Simulation summary

reaction MoCp2Cl2* + Si* → MoCp2Cl* + SiCl* on Mo(110) by rev-vdW-DF2 (remark: this method missed its lab check; the barrier may be too low, as DFT didn't follow the whole path; the barrier may be far too high, as the path may not begin at the reactant's lowest pose) -> transition-state energy relative to the separately adsorbed reactants 1.34 eV
surface step CH3CHO* + O* → CH2CHO* + OH* on the (0001) face of ruthenium by RPBE//rev-vdW-DF2 -> transition-state energy relative to the separately adsorbed reactants 1.11 eV